At the CCSD(T)//PBE0-D3(BJ) level, the gas-phase reaction Ga(NHMe)3 → GaH(NHMe)2 + HN=CH2 (remark: not checked against measurements) shows a ΔrH(298 K) of 120.9 kJ mol⁻¹.

At the LDA on r2SCAN+rVV10 geometries level, an MFM capacitor at V = 0 (film: Pca21 Hf₀.₅Zr₀.₅O₂ (001), both electrodes: W (110)) (8 cation planes thick, ordered alloy, bcc W strained to fit the film, abrupt single-domain model, polarization counted from cubic fluorite, with 1 O removed for each outermost cation at its top interface, polarized toward the top interface) (remark: not checked against measurements; includes any change in the interface's reconstruction) shows an O extraction energy from the stoichiometric interface (μO from O₂ at 0 K, no correction applied) of 5.05 eV per O removed.